Computed values

DFT-PBEsol run on NaLi3H4Se4 (space group P2, no. 3) (remark: doubtful: the cell and its end members may not have kept one structure) finished: energy of mixing from LiHSe and NaHSe in the Ama2 structure = 7.291 meV/atom
PET-OMAD-S (machine-learned potential) run on Cu2ZnSiSe4 (space group P1, no. 1) finished: volume = 20.7 Å³ per atom
AM05 run on blue gold (AuIn2), Ti dopant on an In site, 25% Ti doping finished: density of states within about 0.4 eV of the Fermi level = 0.508 states/eV per atom
HSE12 run on Hf3CuC (space group Cmcm), (110) surface, 6.3 Å film finished: density of states within about 0.2 eV of the Fermi level = 0.426 states/eV per atom
DFT-PBEsol run on Mg4Cu3Ge (space group C2/m, no. 12) finished: density of states within about 0.4 eV of the Fermi level = 0.289 states/eV per atom
SG4 run on Pt3SeS3Te2 (space group P3m1, no. 156) finished: density of states within about 0.4 eV of the Fermi level = 0.335 states/eV per atom
r2SCAN+rVV10 run on Sc2S2BrI (space group Pmm2, no. 25) finished: hole mass (harmonic mean over directions) = 0.490 m_e
hybrid DFT (HSE06) run on Sr4GeSeI2 (space group P2/m), neutral Ge vacancy, 32-atom cell finished: computed gap between filled and empty levels = 0.000 eV
hybrid DFT (HSE06) run on Cd3HgZn4S8 (space group Pm, no. 6) finished: computed widest gap near the Fermi level = 2.068 eV, computed gap between filled and empty levels = 2.068 eV
optPBE-vdW run on PdZn3 (space group I4/mmm, no. 139), neutral Zn antisite on the Pd site, 36-atom supercell, Zn-rich conditions (remark: doubtful: it includes the strain energy of another functional's geometry) finished: formation energy = 0.26 eV
DFT-PBEsol run on Mg3La3Ir2Au (space group P-62m, no. 189), (10-10) slab, 6.5 Å slab finished: density of states within about 0.2 eV of the Fermi level = 0.659 states/eV per atom
DFT (r2SCAN) run on TaCo4Al5 (space group P4/mmm), (101) surface, 11.1 Å film finished: density of states within about 0.2 eV of the Fermi level = 0.592 states/eV per atom